## La-Ag-Sn compound La₅AgSn₂ [#139]
r2SCAN+rVV10+SOC results
DOS near E_F (about ±0.4 eV): 1.005 states/eV per atom

## ordered Ta₀.₅Nb₀.₅Zn₃ [#123]
DFT-r2SCAN results
DOS near E_F (about ±0.4 eV): 0.327 states/eV per atom

## D022 NbAl3 [I4/mmm]
WC results
DOS near E_F (about ±0.4 eV): 0.178 states/eV per atom

## Ba-Au-Ga compound BaAuGa [#198], neutral vacancy on the Ba sublattice, supercell of 24 atoms
DFT-PBEsol results
DOS near E_F (about ±0.4 eV): 0.506 states/eV per atom

## MgPd₇Sb₂As₂ [#12], Pb replacing As, substitution level 1/8
TM results
DOS near E_F (about ±0.4 eV): 0.458 states/eV per atom

## Sr₃Si₅ (strontium silicide) [#157], neutral He in an interstitial position, supercell of 24 atoms
DFT-r2SCAN results
DOS near E_F (about ±0.4 eV): 0.267 states/eV per atom

## Hf-V-Zn compound Hf₃VZn₈ [#8], Al replacing Zn (site 2 of 4), substitution level 1/24
DFT-PBEsol results
DOS near E_F (about ±0.4 eV): 0.698 states/eV per atom
electron spin polarization in an energy window around E_F: -18.84 %
total spin magnetic moment of the cell: 5.089 Bohr magnetons
maximum local spin moment: 2.030 Bohr magnetons

## Ag-Zn-Ga compound Ag₇Zn₂Ga₂ [#44]
BLYP results
DOS near E_F (about ±0.4 eV): 0.253 states/eV per atom